{"compound": "SrAu₂As₂", "space_group": "I4/mmm", "system": "lattice parameters set to SrPd₂As₂ values", "method": "hybrid DFT (HSE06)", "computed band gap [eV]": 0.00}
{"compound": "Ga8AsN7", "space_group": "P3m1", "method": "hybrid DFT (HSE06)", "computed band gap [eV]": 1.61}